amorphous InGaZnO4, O atom (bonded to 1 In, 1 Ga and 1 Zn at 1.84 to 2.01 Å), defect-free, quenched sample 4 by LAK on r2SCAN geometries (remark: such values missed their lab check; a learned potential made the glass) -> nuclear quadrupole coupling constant C_Q of ¹⁷O 4.59 MHz